Computed values

When Co2Cu2MoTa3 [P4mm] is calculated with EAM (force field) (remark: doubtful: it relaxed to a cell whose proportions differ from the given one's by over 8%), the G_H is 41.68 GPa, the Hill Young's modulus E_H is 113.5 GPa, the elastic constant C11 is 236.4 GPa, the elastic constant C12 is 51.62 GPa, the elastic constant C13 is 122.3 GPa and the elastic constant C33 is 167.5 GPa. When SSe5Sn5 [Cm] is calculated with PET-OMAD-S (machine-learned potential), the G_H is 15.37 GPa, the Hill Young's modulus E_H is 40.73 GPa, the Voigt-Reuss-Hill Poisson ratio ν_VRH is 0.325, the longitudinal acoustic velocity (polycrystalline average) is 3.173 km/s, the transverse sound velocity v_t of the polycrystalline aggregate is 1.616 km/s and the θ_D from the mean sound velocity is 181.6 K. When MgPb3Sn2S6 [P3m1] is calculated with DFT-PBEsol, the G_H is 32.44 GPa, the Hill Young's modulus E_H is 83.04 GPa, the elastic constant C11 is 99.21 GPa, the elastic constant C12 is 38.58 GPa, the elastic constant C13 is 48.72 GPa and the elastic constant C33 is 95.53 GPa. When As3In7P3Sb [Imm2] is calculated with MACE-MPA-0 (machine-learned potential), the G_H is 22.12 GPa, the Hill Young's modulus E_H is 58.67 GPa, the Voigt-Reuss-Hill Poisson ratio ν_VRH is 0.326, the calculated Vickers hardness (empirical relation) is 3.340 GPa, the longitudinal acoustic velocity (polycrystalline average) is 4.117 km/s and the transverse sound velocity v_t of the polycrystalline aggregate is 2.091 km/s. We ran PET-OMat-S+D3(BJ) (machine-learned potential) on CdSe [R-3m] (on the lattice of CdTe) and found that its G_H is 6.08 GPa, its Hill Young's modulus E_H is 13.93 GPa, its elastic constant C11 is 41.75 GPa, its elastic constant C12 is 11.07 GPa, its elastic constant C13 is -2.41 GPa and its elastic constant C33 is 2.91 GPa. Experiment gives unstrained CdSe (P63mc) a shear modulus of 15.3 GPa and a Young's modulus of 42 GPa. We ran MACE-MPA-0 (machine-learned potential) on LaNaO6Zr2 [P4/mmm] and found that its G_H is 69.29 GPa, its Hill Young's modulus E_H is 182.5 GPa, its elastic constant C11 is 295.8 GPa, its elastic constant C12 is 82.24 GPa, its elastic constant C13 is 105.8 GPa and its elastic constant C33 is 322.5 GPa. We ran MACE-MPA-0 (machine-learned potential) on Al2Bi2Ca [P63/mmc] (on the lattice of CaIn2Bi2) and found that its G_H is 12.77 GPa, its Hill Young's modulus E_H is 31.62 GPa, its elastic constant C11 is 37.90 GPa, its elastic constant C12 is 11.28 GPa, its elastic constant C13 is 11.27 GPa and its elastic constant C33 is 37.85 GPa. When BaSn6 [Cmcm] is calculated with PET-OMAD-S (machine-learned potential), the G_H is 11.24 GPa, the Hill Young's modulus E_H is 30.60 GPa, the Voigt-Reuss-Hill Poisson ratio ν_VRH is 0.362, the longitudinal acoustic velocity (polycrystalline average) is 2.918 km/s, the transverse sound velocity v_t of the polycrystalline aggregate is 1.357 km/s and the θ_D from the mean sound velocity is 141.8 K. We ran PET-OMat-S (machine-learned potential) on Br2HTl [I4/mcm] and found that its G_H is 5.84 GPa, its Hill Young's modulus E_H is 15.30 GPa, its elastic constant C11 is 23.53 GPa, its elastic constant C12 is 14.55 GPa, its elastic constant C13 is 8.44 GPa and its elastic constant C33 is 16.21 GPa. When Mg4Sn2S3Te3 [P3m1] is calculated with PET-MAD-S 1.6 (machine-learned potential), the G_H is 30.10 GPa, the Hill Young's modulus E_H is 76.25 GPa, the elastic constant C11 is 89.88 GPa, the elastic constant C12 is 34.84 GPa, the elastic constant C13 is 35.71 GPa and the elastic constant C33 is 98.65 GPa. When LaPt3Ge [P4mm] is calculated with PET-OMat-S (machine-learned potential), the G_H is 48.47 GPa, the Hill Young's modulus E_H is 129.2 GPa, the elastic constant C11 is 184.8 GPa, the elastic constant C12 is 81.06 GPa, the elastic constant C13 is 108.5 GPa and the elastic constant C33 is 203.1 GPa. We ran MACE-MPA-0 (machine-learned potential) on LiNaSe [Cmme] and found that its G_H is 9.13 GPa, its Hill Young's modulus E_H is 24.42 GPa, its Voigt-Reuss-Hill Poisson ratio ν_VRH is 0.337, its longitudinal acoustic velocity (polycrystalline average) is 4.038 km/s, its transverse sound velocity v_t of the polycrystalline aggregate is 2.000 km/s and its θ_D from the mean sound velocity is 224.4 K. We ran DFT-PBEsol on AuCd2InS4 [I-42m] and found that its G_H is 8.90 GPa, its Hill Young's modulus E_H is 25.55 GPa, its elastic constant C11 is 78.75 GPa, its elastic constant C12 is 60.70 GPa, its elastic constant C13 is 59.70 GPa and its elastic constant C33 is 79.07 GPa. We ran MACE-MPA-0 (machine-learned potential) on GaFe [Pm-3m] and found that its G_H is 29.40 GPa, its Hill Young's modulus E_H is 81.13 GPa, its elastic constant C11 is 118.1 GPa, its elastic constant C12 is 111.4 GPa, its elastic constant C13 is 111.9 GPa and its elastic constant C33 is 111.4 GPa. When beta-Bi2O3 is calculated with DFT-r2SCAN, the G_H is 30.05 GPa, the Hill Young's modulus E_H is 70.18 GPa, the elastic constant C11 is 70.63 GPa, the elastic constant C12 is 21.19 GPa and the elastic constant C13 is 13.80 GPa. Experiment gives Bi2O3 (β (tetragonal)) a Young's modulus of 90 GPa (490 nm film on fused quartz, (021) oriented, nanoindentation). We ran MACE-MPA-0 (machine-learned potential) on Co3Cu2Ru2 [C2/m] and found that its G_H is 86.98 GPa, its Hill Young's modulus E_H is 226.3 GPa, its Voigt-Reuss-Hill Poisson ratio ν_VRH is 0.301, its longitudinal acoustic velocity (polycrystalline average) is 5.551 km/s, its transverse sound velocity v_t of the polycrystalline aggregate is 2.963 km/s and its θ_D from the mean sound velocity is 429.0 K. When IrMgO6Zn2 [R3] is calculated with MACE-MPA-0 (machine-learned potential), the G_H is 45.69 GPa, the Hill Young's modulus E_H is 123.4 GPa, the elastic constant C11 is 221.3 GPa, the elastic constant C12 is 125.2 GPa, the elastic constant C13 is 98.38 GPa and the elastic constant C33 is 171.5 GPa. We ran PET-OMat-S (machine-learned potential) on Cu3GaTe4 [I-42m] (on the lattice of Ag3GaTe4) and found that its G_H is 12.90 GPa, its Hill Young's modulus E_H is 32.14 GPa, its elastic constant C11 is 32.45 GPa, its elastic constant C12 is 15.37 GPa, its elastic constant C13 is 14.87 GPa and its elastic constant C33 is 34.16 GPa. When AsGa3N2 [I-4m2] is calculated with PET-OMAD-S (machine-learned potential), the G_H is 51.73 GPa, the Hill Young's modulus E_H is 136.1 GPa, the elastic constant C11 is 168.8 GPa, the elastic constant C12 is 103.8 GPa, the elastic constant C13 is 97.22 GPa and the elastic constant C33 is 173.9 GPa. When CoSb2W [P63/mmc] is calculated with DFT-HSE06, the G_H is 82.28 GPa, the Hill Young's modulus E_H is 211.0 GPa, the elastic constant C11 is 229.3 GPa, the elastic constant C12 is 108.3 GPa, the elastic constant C13 is 130.7 GPa and the elastic constant C33 is 263.9 GPa. When AgNiRu3 [Cm] is calculated with MACE-MPA-0 (machine-learned potential), the G_H is 86.35 GPa, the Hill Young's modulus E_H is 225.8 GPa, the Voigt-Reuss-Hill Poisson ratio ν_VRH is 0.308, the longitudinal acoustic velocity (polycrystalline average) is 5.297 km/s, the transverse sound velocity v_t of the polycrystalline aggregate is 2.792 km/s and the θ_D from the mean sound velocity is 384.8 K. When Cu7Fe [Fm-3m] is calculated with MACE-MPA-0 (machine-learned potential) (remark: not the ground state), the G_H is 45.27 GPa, the Hill Young's modulus E_H is 121.9 GPa, the elastic constant C11 is 158.7 GPa, the elastic constant C12 is 119.5 GPa, the elastic constant C44 is 78.50 GPa and the Voigt-Reuss-Hill Poisson ratio ν_VRH is 0.347. When At2Ba [P-3m1] is calculated with PET-MAD-S 1.6+D3(BJ) (machine-learned potential), the G_H is 3.32 GPa, the Hill Young's modulus E_H is 8.82 GPa, the elastic constant C11 is 14.40 GPa, the elastic constant C12 is 6.75 GPa, the elastic constant C13 is 6.43 GPa and the elastic constant C33 is 10.48 GPa. When HfFeCo4 [F-43m] is calculated with PET-OMat-S (machine-learned potential), the G_H is 50.68 GPa, the Hill Young's modulus E_H is 138.0 GPa, the elastic constant C11 is 224.0 GPa, the elastic constant C12 is 136.3 GPa, the elastic constant C44 is 55.83 GPa and the Voigt-Reuss-Hill Poisson ratio ν_VRH is 0.361.